Simulation summary

crystal, system, method, remark, reaction energy of the ligand's uptake [eV]
β-ZrF4(100), "reaction Zr* + DME(g) → Zr(DME)* (DME = 1,2-dimethoxyethane) at a top Zr atom (originally bonded to 6 F), 1.54 nm² cell", HSE06-D3(BJ)//r2SCAN+rVV10, not checked against measurements, -1.48